DFT results

Crystal  System  Method  Remark  Ga 1s binding energy shift in the initial-state approximation, relative to the Ga mean in the pristine film [eV]  Initial-state Ga 1s core-level shift (CLS) from the same atom's binding energy in the pristine structure [eV]
a-InGaZnO4 (cooling rate 3 K/ps)  Ga atom (bonded to 4 O; to 5 O without the defect; 3.78 Å from the defect) at interstitial H (charge -1; as a hydroxyl; nearest metals Ga at 2.4 Å, Zn at 2.5 Å, Ga at 2.5 Å, Zn at 2.7 Å and Zn at 2.8 Å)  r²SCAN  not checked against measurements; a learned potential made the glass; it may ionize in a larger cell; metals trap two of the electrons, and in HSE06 such forms are almost never as stable as charge +1; includes a lasting rearrangement of the glass; without the cell's charged background, about 0.2 eV higher per unit of positive charge; with the core hole its sign may differ  0.46  0.14
amorphous Ga2O3  Ga atom (bonded to 4 O; to 5 O without the defect; 3.86 Å from the defect) at interstitial H (charge -1; as H on metal; nearest metals Ga at 1.6 Å, Ga at 2.5 Å, Ga at 2.6 Å, Ga at 2.8 Å and Ga at 3.7 Å)  r²SCAN  not checked against measurements; a learned potential made the glass; usually not the lowest form at this charge; includes a lasting rearrangement of the glass; without the cell's charged background, about 0.2 eV higher per unit of positive charge; with the core hole its sign may differ  0.30  0.10